Crystal  Space group  System  Theory  Remark  Result
α-cristobalite SiO2(101) slab with single (Q3) silanols at a coverage of 4.9 nm⁻²  -  Si atom (in C5H14OSbSeSi; bonded to 3 C and Se) of the adsorbed product of the step O-Sb(OEt)2* + Se(SiMe3)2 → O-Sb(OEt)(Se(SiMe3))* + SiMe3(OEt) (earlier: Sb(OEt)3 binds at O-H and loses OEt as EtOH), adsorbed at an areal density of 0.61/nm²  r2SCAN ΔSCF on r2SCAN+rVV10 geometries  its lab check passed, but had no case like this; the product may have lower forms; less sure, as electrons probably drifted into a level that the hole pulls down  core-level Si 2p3/2 binding energy (from the vacuum level of the adsorbate-free surface, calibrated to one measured line) 106.05 eV; core-level Si 2p3/2 binding-energy shift (relative to the substrate's own line) -2.59 eV; final-state (screening) part of the Si 2p3/2 shift (relative to the substrate's own line) -0.79 eV
monoclinic hafnium dioxide  P21/c  Lu–Y defect pair (Lu_Hf–Y_Hf), charge -1, spin 1/2, about C1 symmetry, nucleus: Hf with 7 O at 2.05 to 2.21 Å, 2.1 Å from the atom with the most spin  HSE06 hybrid DFT  this charge is never the stable one; the isotropic part lacks core polarization  isotropic ¹⁷⁷Hf hyperfine coupling a -21.3 MHz; axial ¹⁷⁷Hf hyperfine coupling b (A∥ = a + 2b) -0.81 MHz